Simulation summary

isolated Cu adatom at the A-type step (square microfacet) of Hf(0001)
functional: transition-state theory on r2SCAN+rVV10 with PBEsol's prefactor
remark: this method missed its lab check on barriers; the slab's magnetism may be an artefact
hop frequency per pathway along the bottom of the step at 25 °C: 68000 s⁻¹
hop frequency per pathway along the bottom of the step at 100 °C: 2.3e+06 s⁻¹
hop frequency per pathway along the bottom of the step at 250 °C: 1.3e+08 s⁻¹
hop frequency per pathway along the bottom of the step at 400 °C: 1.2e+09 s⁻¹

a single In adatom at a B step (with a triangular microfacet) of Zn(0001)
functional: transition-state theory on r2SCAN+rVV10
remark: this method missed its lab check on barriers; only a scale, as the barrier is under 3 kT
hop frequency per pathway along the bottom of the step at 25 °C: 8.1e+10 s⁻¹
hop frequency per pathway along the bottom of the step at 100 °C: 1.3e+11 s⁻¹
hop frequency per pathway along the bottom of the step at 250 °C: 2.3e+11 s⁻¹
hop frequency per pathway along the bottom of the step at 400 °C: 3.1e+11 s⁻¹